Computed values

copper titanate [P-1, no. 2], substitutional P impurity at the O site (site 3 of 3), 1 in 18 by r2SCAN+D3(BJ) -> M_tot per cell 1 μB, largest on-site spin moment 0.387 μB
wurtzite ZnO [P63mc], Rh substituting for Zn, 1 in 18 by DFT-LDA -> M_tot per cell 3.074 μB, largest on-site spin moment 2.043 μB
Al3GaIn2As6 [P31m, no. 157], substitutional Ge impurity at the Al site, 1 in 9 by DFT-LDA (remark: doubtful) -> M_tot per cell 0.000 μB, largest on-site spin moment 0.000 μB
MgHfNi2Bi2 [Fdd2], neutral Hf interstitial, 24-atom cell by r2SCAN meta-GGA (remark: doubtful: the moment doesn't fit the electron count, so bands are partly filled on this k-mesh) -> M_tot per cell 1.824 μB, largest on-site spin moment 0.544 μB
W2La2O9 [P-1, no. 2], substitutional As impurity at the W site (5-fold site), 1 in 4 by r2SCAN+rVV10 -> M_tot per cell 1 μB, largest on-site spin moment 0.537 μB
CrCsTe2 [R3m, no. 160], neutral Cr-on-Te antisite (site 1 of 2), 28-atom cell by DFT (PBEsol) -> M_tot per cell 29 μB, largest on-site spin moment 3.944 μB
spinel nickel germanate, substitutional Sb impurity at the Ni site, 1 in 8 by DFT (PBEsol) -> M_tot per cell 13 μB, largest on-site spin moment 1.536 μB
jimboite (Mn3B2O6), substitutional S impurity at the O site (site 1 of 2), 1 in 24 by AM05+U (remark: not the ground state) -> M_tot per cell 60 μB, largest on-site spin moment 4.674 μB
zirconium molybdate [P-3m1, no. 164], substitutional Zn impurity at the Mo site, 25% Zn by rVV10 -> M_tot per cell 4 μB, largest on-site spin moment 1.228 μB
CuBS2 [I-42d, no. 122], substitutional Pt impurity at the B site, 1 in 8 by r2SCAN+rVV10 -> M_tot per cell 1 μB, largest on-site spin moment 0.290 μB
TlRbBr3 [R-3, no. 148], substitutional Ba impurity at the Rb site, 1 in 6 by AM05 (remark: doubtful: the moment doesn't fit the electron count, so bands are partly filled on this k-mesh) -> M_tot per cell 0.523 μB, largest on-site spin moment 0.121 μB
ZnCd2SeTe2 [P3m1, no. 156], substitutional Sb impurity at the Te site (site 3 of 4), 1 in 16 by vdW-DF (remark: doubtful: the moment doesn't fit the electron count, so bands are partly filled on this k-mesh) -> M_tot per cell 0.556 μB, largest on-site spin moment 0.209 μB
ZnCdSc4O8 [F-43m, no. 216], neutral Sc vacancy, 28-atom cell by TM -> M_tot per cell 3 μB, largest on-site spin moment 0.449 μB
Pb2ScNaO6 [R3, no. 146], substitutional In impurity at the Pb site (site 1 of 2), 1 in 6 by DFT (PBEsol) -> M_tot per cell 1 μB, largest on-site spin moment 0.269 μB
huntite-type Al3YbB4O12, neutral Al vacancy, 40-atom cell by DFT (PBEsol) (remark: 4f levels left out; 4f moments left out) -> M_tot per cell 3 μB, largest on-site spin moment 0.317 μB
MoRaF6 [R-3m, no. 166], substitutional S impurity at the F site, 1 in 18 by PBEsol+SOC -> M_tot per cell 4.961 μB, largest on-site spin moment 1.657 μB, maximum absolute site-resolved orbital moment m_orb 0.270 μB
CsCuS [Cmcm], neutral Cu vacancy, 36-atom cell by HSE06 hybrid DFT -> M_tot per cell 1 μB, largest on-site spin moment 0.111 μB
Cs3CoH6 [Fm-3m], neutral Cs vacancy (6-fold site), 30-atom cell by vdW-DF2 -> M_tot per cell 1 μB, largest on-site spin moment 0.412 μB
galena (lead sulfide) [Fm-3m, no. 225], substitutional Se impurity at the Pb site, 1 in 16 by PBEsol+SOC (remark: doubtful: the moment doesn't fit the electron count, so bands are partly filled on this k-mesh) -> M_tot per cell 0.727 μB, largest on-site spin moment 0.222 μB, maximum absolute site-resolved orbital moment m_orb 0.049 μB
AlGa3Cu4O8 [P-3m1, no. 164], substitutional N impurity at the O site (site 1 of 4), 12.5% N by DFT (PBEsol) (remark: doubtful: the moment doesn't fit the electron count, so bands are partly filled on this k-mesh) -> M_tot per cell 0.667 μB, largest on-site spin moment 0.273 μB
In7PAs4Sb2 [R3m, no. 160], neutral In vacancy (site 7 of 7), 42-atom cell by DFT (PBEsol) (remark: doubtful: it relaxed to a cell whose proportions differ from the given one's by over 8%) -> M_tot per cell 0.755 μB, largest on-site spin moment 0.168 μB
SnFe2ScO6 [R3, no. 146], substitutional Bi impurity at the Sn site, 1 in 4 by HSE06 hybrid DFT (remark: doubtful: the cells may be in different spin or electronic states, so their differences needn't come from the stated change) -> M_tot per cell 3 μB
SrBaSi [Pnma, no. 62], substitutional Y impurity at the Ba site, 1 in 8 by AM05 (remark: doubtful) -> M_tot per cell 0.333 μB, largest on-site spin moment 0.099 μB
ScZnCrO4 [Imma], neutral Sc-on-Zn antisite, 28-atom cell by r2SCAN meta-GGA (remark: doubtful) -> M_tot per cell 0.006 μB, largest on-site spin moment 2.741 μB